Ag5FBr4 [I4/mmm, no. 139] | SevenNet-0 (machine-learned potential) | cell volume per atom: 24.8 Å³/atom
Ni2MnHg [Fm-3m, no. 225] | GGA-PBEsol (remark: doubtful: the cell is unstable against strain in DFT) | stiffness matrix element C11: 133.7 GPa | stiffness matrix element C12: 173.6 GPa | stiffness matrix element C44: 80.16 GPa
CaCu5-type SrCu5 [P6/mmm], +1.5% biaxial strain in the (0001) plane | PET-OMat-S (machine-learned potential) | ΔE vs. the undeformed cell: 2.311 meV/atom | average in-plane stress (tensile positive): 1.500 GPa
MnFeO3 [R3c, no. 161], at 6 GPa | GGA-PBEsol | volume change: -10.59 %